formula, space group, theory, result
As₂Ni₆Sr, "P4/mmm, #123", r2SCAN, Ni–As nearest-neighbor distance 2.32 Å; first-neighbor distance r(Ni–Ni) 2.42 Å; Sr–As nearest-neighbor distance 3.29 Å
La₄S₃Se, "Cmmm, #65", r2SCAN+rVV10, average volume per atom 26.0 Å3/atom